DFT results

compound & space group & case & theory & result \\
\hline
cubic Fe2MnNTi3 & #216 & - & r²SCAN & calculated VBM–CBM gap 0.0 eV \\
CaCr2Bi2 & P-3m1 & - & r²SCAN & atomic volume 28 Å^3/atom \\
hexagonal Nb2O5Zr & #186 & - & r²SCAN & net magnetization 0.0 μ_B/atom \\
hexagonal Pd2Se3 & #194 & no spin & r2SCAN+rVV10 & enthalpy of formation -0.3 eV per atom \\
Mg2NBr & R-3m & - & r²SCAN & shear modulus G 52 GPa; Young's modulus of elasticity 128 GPa \\
La2In3N5 & Pmn21 & - & r²SCAN & net magnetization 0.0 μ_B/atom \\
LuAl3O6 & P63/m & - & r²SCAN & enthalpy of formation -3.4 eV per atom \\
triclinic BiO5Sc2 & #1 & - & r2SCAN+rVV10 & enthalpy of formation -2.8 eV per atom \\
triclinic Cu3Fe8O16Zn & #1 & - & r2SCAN+U & density 5.34 g cm⁻³; energy above the lowest-energy combination of other phases 39 meV/atom \\
(210)-oriented tetragonal Ir2O6W surface & #136 & - & r²SCAN & surface energy 1.7 J/m^2 \\
orthorhombic Ge5Pt3 & #31 & - & r²SCAN & enthalpy of formation -0.4 eV per atom \\
Sc2SnSe5 & C2/m & - & r2SCAN+rVV10 & atomic volume 25 Å^3/atom \\